{"compound": "monoclinic TaSe3", "space_group": "P2_1/m, #11", "method": "r2SCAN+D4", "ΔEf [eV/atom]": -0.8}
{"compound": "orthorhombic Li2InRhF8", "space_group": "P2_12_12, #18", "method": "r²SCAN", "ΔEf [eV/atom]": -2.6}
{"compound": "Ag15Pt2Ir15S32", "space_group": "P2/m", "method": "r²SCAN", "ΔEf [eV/atom]": -0.4}
{"compound": "monoclinic CuHgZnAlTe4", "space_group": "Pc, #7", "method": "r2SCAN+rVV10", "ΔEf [eV/atom]": -0.4}
{"compound": "orthorhombic LiBiO3", "space_group": "Pccn, #56", "method": "HSE06", "ΔEf [eV/atom]": -1.2}
{"compound": "orthorhombic CrGaB", "space_group": "Cmcm, #63", "method": "r²SCAN", "ΔEf [eV/atom]": -0.1}
{"compound": "rhombohedral GeAs2Te4", "space_group": "R-3m, #166", "method": "r2SCAN+D4", "ΔEf [eV/atom]": 0.0}
{"compound": "tetragonal In2GeTe", "space_group": "P-4m2, #115", "method": "GGA-PBEsol", "ΔEf [eV/atom]": -0.1}
{"compound": "CaMnO4", "space_group": "I41/amd", "method": "r2SCAN+U", "ΔEf [eV/atom]": -2.0}
{"compound": "TiSnMoO7", "space_group": "P21/m", "method": "r2SCAN+rVV10", "ΔEf [eV/atom]": -2.4}
{"compound": "tetragonal LaNiIrGaGe", "space_group": "P4/nmm, #129", "method": "LDA", "ΔEf [eV/atom]": -0.7}
{"compound": "tetragonal Ti36Si24N", "space_group": "P4/m, #83", "system": "treated as non-magnetic", "method": "r²SCAN", "ΔEf [eV/atom]": -0.8}